{"formula": "low-density amorphous structure of InGaZnO4 at 4.75 grams per cubic centimetre", "case": "In atom (bonded to 5 O; 2.63 Å from the defect) at interstitial H (charge +1; as a hydroxyl; nearest metals In at 2.6 Å, In at 2.6 Å, Ga at 2.8 Å, Zn at 3.4 Å and In at 3.5 Å)", "xc": "r²SCAN", "remark": "not checked against measurements; a learned potential made the glass; without the cell's charged background, about 0.2 eV higher per unit of positive charge; with the core hole its sign may differ", "In 1s XPS binding energy shift (initial-state approximation) referenced to the mean of all In sites in the defect-free film [eV]": 0.05, "initial-state chemical shift of the In 1s XPS binding energy from the same atom's defect-free value [eV]": 0.01}